Calculated properties

[DFT (PBEsol)] Pt₆Mn₅Fe (space group C2/m), on the lattice of Ni6Mn5Fe (remark: doubtful): net magnetic moment μ = 0.1 μB per atom
[MACE-MPA-0+D3(BJ) (machine-learned potential)] Cu4Sb4Se3STe4 (space group Pm): volume = 25 Å^3/atom